| formula | symmetry | system | method | work function [eV] |
|---|---|---|---|---|
| Pd2AgZn | P4/mmm | (103) surface | r²SCAN | 4.5 |
| Ca3Y2C10 | Immm | (130) surface | r²SCAN | 2.8 |
| LiMn3Ge2Te6 | C2/m | (10-1) slab | r²SCAN | 4.8 |
| TiNb2C3 | I4/mmm | (001) slab | r²SCAN | 3.6 |
| PtP2 | R-3m | (10-17) slab | r²SCAN+D4 | 5.4 |
| HfTi2Nb4Mo | R-3m | (01-18) surface | r²SCAN | 4.5 |
| Ca2Cu9Zn8 | R-3m | (10-11) slab | r²SCAN | 3.7 |
| BaTaO3 | Pm-3m | (111) slab | r²SCAN+rVV10 | 2.6 |
| Au2Bi3 | P63/mmc | (20-21) surface | r²SCAN+rVV10 | 4.1 |
| Zr8Tc | C2/m | (10-1) slab | r²SCAN | 3.8 |
| Hf3VB8 | P6/mmm | (11-28) slab | r²SCAN | 4.1 |
| RuSb2O6 | P42/mnm | (211) surface | r²SCAN | 5.2 |
| Zr2Al5Si | C2/m | (001) slab | r²SCAN | 4.3 |
| ZrTe3 | Cmcm | (010) slab | r²SCAN+D4 | 4.2 |
| PdHgAs | I4/mmm | (001) slab | GGA-PBEsol | 4.5 |
| Na2AgSb2 | C2/m | (31-1) slab | r²SCAN+rVV10 | 4.1 |
| Mg2AgB2 | R-3m | (01-15) slab | r²SCAN | 3.9 |
| W3B2C2 | P63/mmc | (10-12) surface | r²SCAN | 4.6 |
| Co2B | I4/mcm | (001) slab | r²SCAN | 5.2 |
| Ta2CuZn3 | P6_3/mmc | (10-10) slab | r²SCAN | 4.5 |
| Au3Sn2Sb | P6_3/mmc | (0001) slab | r²SCAN+rVV10 | 4.9 |
| V2Mn5Co2Ga3 | Immm | (010) surface | r²SCAN | 4.6 |
| Tc5BeSi2 | I4/mcm | (210) surface | r²SCAN | 4.7 |
| LiTi6N7 | R-3 | (12-32) slab | r²SCAN | 3.0 |